Computed values

Crystal; Space group; Theory; Remark; Energy of formation [eV/atom]
Ag2CoCu; No. 160; PET-OMat-S (machine-learned potential); -; 0.2
GaInS2; No. 140; PET-OMat-S (machine-learned potential); -; -0.5
Zr2TeSe3; Pmn21; rev-vdW-DF2; -; -1.2
GaLiO6Si2; No. 15; DFT-LDA; doubtful: it includes the strain energy of another functional's geometry; -2.9